RPBE predicts that the θ-CuAl2 (101)[010] symmetric tilt grain boundary with Ti replacing Cu (solute coverage 1.08 atoms/nm²) (remark: not checked against measurements; a lower structure of the clean boundary exists) has an E_seg at the most stable site vs. the same site type in bulk CuAl2 (negative if bound) of -0.23 eV.